At the DFT (r2SCAN) level, tetragonal Nb<sub>5</sub>Al<sub>2</sub>Sb in I4/mcm shows a ratio of absorption cross-section to particle volume for a small sphere suspended in water at wavelengths of 400 to 700 nm of 13 μm²/μm³ and a ratio of absorption cross-section to particle volume for a small sphere suspended in water at wavelengths of 700 to 1350 nm of 5.0 μm²/μm³.

At the DFT (r2SCAN) level, hexagonal Zr<sub>4</sub>AuC<sub>2</sub>P in P-6m2 shows a ratio of absorption cross-section to particle volume for a small sphere suspended in water at wavelengths of 400 to 700 nm of 14 μm²/μm³ and a ratio of absorption cross-section to particle volume for a small sphere suspended in water at wavelengths of 700 to 1350 nm of 6.5 μm²/μm³.

At the DFT (r2SCAN) level, MnCoAl2 in P4/mmm shows a ratio of absorption cross-section to particle volume for a small sphere suspended in water at wavelengths of 400 to 700 nm of 15 μm²/μm³ and a ratio of absorption cross-section to particle volume for a small sphere suspended in water at wavelengths of 700 to 1350 nm of 5.8 μm²/μm³.

According to DFT (r2SCAN), cubic ordered Cr<sub>3</sub>Ga<sub>0.5</sub>Al<sub>0.5</sub> in Pm-3 has a ratio of absorption cross-section to particle volume for a small sphere suspended in water at wavelengths of 400 to 700 nm of 10 μm²/μm³ and a ratio of absorption cross-section to particle volume for a small sphere suspended in water at wavelengths of 700 to 1350 nm of 4.6 μm²/μm³.